First-principles data

InGaZnO4 (amorphous), O atom (bonded to 1 In and 3 Zn; 3.05 Å from the defect) at interstitial H (charge -1; as H on metal; nearest metals Zn at 1.7 Å, Zn at 1.7 Å, Ga at 2.2 Å, In at 2.8 Å and In at 3.0 Å) | LAK on r2SCAN geometries (remark: such values missed their lab check; a learned potential made the glass; usually not the lowest form at this charge) | nuclear quadrupole coupling constant C_Q of ¹⁷O -1.92 MHz